Computed values

Formula  Case  Method  Remark  Result
dissociation of adsorbed NiCl$_{2}$ into adsorbed NiCl and Cl on CH$_{3}$-precovered Al/Ni-terminated NiAl(110) (7.5 CH$_{3}$/nm²)  0.94 nm² surface supercell  rev-vdW-DF2  this method missed its lab check on clean surfaces' barriers; the layer has a lower arrangement that the search missed; the saddle has no imaginary mode on a rigid slab; the layer rearranges into a higher form than its reference, and a lower one may exist; the barrier may be too low, as DFT didn't follow the whole path  TS energy vs. gas-phase reactant -1.89 eV; difference in gas-referenced transition-state energy between the covered and clean surfaces (covered − clean) 0.98 eV
Ge(111) with a full layer of Br, one on each top Ge atom  etch step (*Ge)3GeBr + H2O(g) + H2O(g) → (*Ge)3Ge(OH) + HBr(g) + H2O(g) (H2O replacing Br, with a second H2O as the proton's relay), surface unit cell of 1.25 nm²  r2SCAN+rVV10  -  lower bound on the magnitude of the transition-state imaginary frequency 58 cm^-1
amorphous Al2O3 on amorphous In3GaZn2O8  O atom (bonded to 1 Ga at 1.84 Å, 1 Zn at 1.96 Å and 1 In at 2.05 Å; 1.5 Å from the defect's centre; 5.9 Å into the amorphous In3GaZn2O8 from the interface) at an O vacancy (charge 0; 6.8 Å into the amorphous In3GaZn2O8 from the interface) in a stack  PBEsol ΔSCF on HSE06 geometries  atoms' shifts narrowly missed their lab check; one small model of the interface; includes a wider rearrangement of the stack; atoms move off their sites  XPS binding-energy shift of O 1s from the same atom's defect-free value -0.47 eV; initial-state O 1s binding energy shift relative to the same atom in the defect-free structure -0.41 eV; contribution of final-state screening to the oxygen 1s XPS shift compared with the same atom without the defect -0.06 eV
Ru(CH3C(O)CHC(CH2)O)(acac)2 adsorbed on Al/Ru-terminated RuAl(110)  acac: acetylacetonate  optB88-vdW//rev-vdW-DF2  the same calculation in rev-vdW-DF2 missed its lab check  energy of formation from Ru(s), CH$_{4}$(g), H$_{2}$O(g) and H$_{2}$(g) 12.60 eV